- GeSe, two-dimensional structure, uniaxially strained in-plane by -0.8%, normal to a shortest lattice vector: optB88-vdW uniaxial stress, positive in tension -0.273 N/m
- CuZn (#166), (0001) in-plane biaxial strain of +2.25%, no out-of-plane cell relaxation: GGA-PBE (remark: doubtful) energy relative to the unstrained cell 10.37 meV/atom